Tetrakis(tert-butoxo)hafnium adsorbed on a full inhibitor layer of trimethoxy(propyl)silane (bound by Si(nPr)(OMe)3 + H* → SiC5H13O2* + CH4O; 2.8 per nm²) on amorphous SiO₂ with 4.1×10¹⁴ OH/cm² (1.45 nm² supercell) was studied in r2SCAN+rVV10 (remark: one patch of a glass that a learned potential made; the slab has a lower form), where its d(H_mol···O_inh), shortest equals 2.36 Å, its elevation of the precursor's Hf above the highest non-hydrogen atom of the undisturbed layer equals 2.9 Å and its sum of the Bader net atomic charges over the adsorbed molecule equals 0.01 e.

Bis(cyclopentadienyl)ruthenium adsorbed on a full inhibitor layer of trimethoxy(propyl)silane (bound by Si(nPr)(OMe)3 → SiC5H13O2* + CH3O*; 1.7 per nm²) on TiN (100), bare (1.78 nm² supercell) was studied in r2SCAN+rVV10, where its d(H_mol···O_inh), shortest equals 2.15 Å, its elevation of the precursor's Ru above the highest non-hydrogen atom of the undisturbed layer equals 1.2 Å and its sum of the Bader net atomic charges over the adsorbed molecule equals -0.01 e.